First-principles data

Within r2SCAN meta-GGA, Ge_Si at an a-type edge threading dislocation in SiC (P63mc) (4H polytype, Burgers vector 1/3⟨11-20⟩, line along [0001], glide plane (1-100), lowest core structure found, one defect per 10.1 Å of line) (remark: this method missed its lab check in Si; may not be converged with the cell's size; a better reconstructed core would probably bind less) is found to have a dislocation binding energy of the defect with charge 0, positive if attractive of 0.62 eV.
Within dielectric-dependent r2SCAN hybrid on r2SCAN geometries, substitutional P on the Ga site at the Ga-core 90° Shockley partial in GaAs (F-43m) (Burgers vector 1/6⟨112⟩, line along ⟨110⟩, glide plane (111), core structure: glide set, with the double-period reconstruction, one defect per 16.0 Å of line) (remark: the same calculation in r2SCAN missed its lab check in Si; includes the potential of a charged line, which depends on the cell) is found to have a dislocation binding energy of the defect with charge +2, positive if attractive of 1.83 eV.